DFT (r2SCAN) run on ReSeTe, sheet finished: density of states N(E) averaged over approximately E_F ± 0.2 eV = 0.639 states/eV per atom
DFT (PBEsol) run on ordered Ge1.5Si1.5N4 (Pm, monoclinic), applied [100]–[010] shear of +1.5% finished: electron effective mass = 0.38 m_e
DFT (PBE) run on TaSSe, nanosheet, biaxially strained in plane by +1% (remark: doubtful) finished: work function = 5.7 eV
DFT (LDA) run on Pb2ZrTiO6 (R3m), +1.6% biaxial strain in the (0001) plane, other dimensions held finished: orientationally averaged effective hole mass (harmonic average) = 0.632 m_e, strain energy = 7.631 meV/atom, direction-averaged in-plane stress σ_ip (positive for tension) = 5.679 GPa